Computed values

With HSE06, we obtain for the Sb–vacancy pair (SbSi–VSi) in Si-I (ground-state configuration in each charge state) (remark: the spin is unsure; it may have changed its form) an E_f(ε) − E_f(0) for charge state q = +1 with EF at the VBM, biaxial strain ε = -2% in the (001) plane, most favorable orientation of -528 meV.